{"compound": "NaPr(SeO4)2", "space_group": "#2", "system": "nitrogen at the oxygen position, Wyckoff position 2i (0.27, 0.8, 0.98), chemical potentials set by the decomposition products", "method": "r²SCAN with HSE06 band edges", "remark": "further charges may be stable", "midgap formation energy [eV]": 4.18}
{"compound": "2H-WTe2", "system": "native tungsten interstitial, in the growth limit that most favours this defect", "method": "r²SCAN+rVV10 with HSE06 band edges", "midgap formation energy [eV]": 2.98}